DFT results

We ran ωB97M-V/SMD//B3LYP-D4 with no outer waters on aqueous-phase [SbCl₃(OH)]− (seesaw, S = 0) and found that its lowest Wiberg bond order from Sb to Cl is 0.45, its highest Wiberg bond order from Sb to Cl is 0.72 and its Wiberg bond order from Sb to hydroxide is 0.72.